First-principles data

* Co(CO)3(NO) adsorbed on Co/Si-terminated CoSi2(110): rev-vdW-DF2 (remark: a bond is so stretched that an adsorbate may be little more than its pieces; a ligand is bound by another atom than usual) d(N–O) in the adsorbate 1.30 Å
* cubic ordered AlSb0.75As0.25 in #215, Cu_Al, chemically ordered alloy: DD-RSH-CAM (remark: this method missed its lab check on levels) PL band width W(300 K) for electron capture by the -1 state 0.22 eV
* Ruddlesden-Popper Ba4Ti3O10, (001) film at +2% biaxial strain, space group Fmm2, the ideal Ruddlesden-Popper cell's axes a ≤ b: PBEsol (remark: not checked against measurements; the cell is polar, so this may be a frozen ferroelectric's response) ionic polarisation (point-charge model, formal valences) 23.6 μC/cm²
* reaction Ir(MeCp)(cod)* → Ir(MeCp)* + cod* on Ir(211) precovered with 7.7 O per nm², 1.82 nm² cell, cod: 1,5-cyclooctadiene: RPBE//rev-vdW-DF2 (remark: DFT didn't follow the whole path; it binds differently on the clean surface; the clean surface's value is doubtful) ΔETS relative to the clean surface (gas-phase reference for both) 0.81 eV